DFT results

CHGNet 0.3.0 (machine-learned potential) predicts that β-SrSi₂ (under uniaxial strain of -2.4% in the [001] direction) has an energy relative to the unstrained cell of 1.266 meV/atom and a uniaxial stress, positive in tension of -0.424 GPa.

PBEsol+D3(BJ) predicts that GeSiN2O (P21) (+3% biaxial strain in the (100) plane, other dimensions held) has a computed band gap of 2.98 eV.

DFT (PBE) predicts that Na₂SO (#157) (biaxially strained by -1% in the (0001) plane) has a strain normal to the (0001) plane of 0.491 %.

DFT (PBEsol) gives Fe₉CoPtPd (#6) a net moment of 2.20 μB per atom.

revPBE predicts that layered hexagonal AlN (initial space group P63/mmc) (remark: doubtful: it includes the strain energy of another functional's geometry) has an energy relative to the wurtzite structure of 118.0 meV/atom.

DFT-LDA predicts that Ge₂Ga₂Te₅ (#164) has a lowest optical phonon at the zone centre (negative if imaginary) of -43.04 cm⁻¹.

r2SCAN meta-GGA gives BiFe₂SbO₆ (#8) (biaxially strained by +2% in the (100) plane) a largest spin moment on one atom of 4.076 μB.

GW (G0W0@PBE) gives S (#154) a computed band gap of 3.29 eV. Experimentally, S (Fddd) has a band gap of 2.65 eV (298 K).

Stillinger-Weber (force field) predicts that CdZnSeTe (#156) (+2.25% equibiaxial strain in (112̄0), other strain components zero) has an energy relative to the unstrained cell of 11.01 meV/atom and a mean in-plane stress, positive in tension of 2.707 GPa.

r2SCAN+rVV10 predicts that MgGe₂SnO₅ (#156) has a computed band gap of 0.36 eV.

DFT (PBE) gives CuCo2S4 (Fd-3m) (+1.6% biaxial strain in the (001) plane) a density of 4.749 g/cm³, a mean distance to the nearest neighbour of 2.257 Å, a shortest distance from S to its first shell of neighbours of 2.252 Å, a longest distance from S to its first shell of neighbours of 2.285 Å and a strain normal to the (001) plane of -1.483 %. Experimentally, unstrained CuCo2S4 (carrollite, Fd-3m) has a density of 4.85 g/cm³ (mineral, specific gravity).

PET-OMat-S (machine-learned potential) gives In₂BSb₃ (#44) a volume of 29.4 Å³ per atom.

PBE+D3 predicts that Zn5C2Te (P-62m) (-1% biaxial strain in the (0001) plane) (remark: doubtful: the gap is so narrow that the bands may be crossed or inverted) has a computed smallest direct gap of 0.519 eV.

SevenNet-l3i5 (machine-learned potential) gives W₂MoO₉ (#164) (+3% uniaxial deformation along [0001], cell otherwise fixed) an energy relative to the unstrained cell of 11.41 meV/atom and a uniaxial stress, positive in tension of 8.379 GPa.

DFT (PBEsol) predicts that CrVO4-type FePO₄ has a net moment of 0.80 μB per atom.

r2SCAN+rVV10 predicts that PbSnSe₃ (#160) has an energy of formation of -0.46 eV per atom.

PBE+D3(BJ) gives Hf4Se7Te (Pm) (+3% biaxial strain in the (001) plane) an energy relative to the unstrained cell of 15.51 meV/atom and a mean in-plane stress, positive in tension of 3.224 GPa.

DFT (PBEsol) predicts that fluorite ThO₂ (biaxially strained by +1% in the (001) plane) has a static permittivity of 20.8. When unstrained ThO2 (Fm-3m) is measured, the static permittivity is 18.6 (bulk material).

r2SCAN meta-GGA gives ordered AlSb₀.₅As₀.₅ (#115) a lowest optical phonon at the zone centre (negative if imaginary) of 86.75 cm⁻¹.

PET-OMAD-S (machine-learned potential) gives PtInGa (#216) a shear modulus (Hill average) of 21.50 GPa, a Young's modulus (Hill average) of 60.40 GPa, an elastic constant C11 of 132.4 GPa, an elastic constant C12 of 91.72 GPa, an elastic constant C44 of 22.30 GPa and a Poisson's ratio (Hill average) of 0.404.

PBE+U predicts that CsNa₂FeO₃ (#59) has a net moment of 0.00 μB per atom.

DFT (PBEsol) gives cubic perovskite CsCdF₃ (#221) (biaxially strained by +1% in the (001) plane) a computed band gap of 3.11 eV.

PET-MAD-S 1.6 (machine-learned potential) gives AlBN₂ (#156) (remark: without LO-TO splitting) a top optical phonon of 1046 cm⁻¹.

DFT-LDA gives MgSe (#186) a computed band gap of 2.28 eV. In the lab, MgSe (zinc blende, F-43m) shows a band gap of 4.05 eV (300 K).